CuTmB5O10 (space group Ibam)
functional: DFT (r2SCAN)
total moment (4f moments not included): 1 μB per formula unit
μ₀M (excl. 4f moments): 0.071 T

Ho6CoTe2 (space group P-62m)
functional: r²SCAN+rVV10
total moment (4f moments not included): 2.06 μB per formula unit
μ₀M (excl. 4f moments): 0.11 T
degree of spin polarisation at the Fermi energy in per cent (4f moments omitted): -13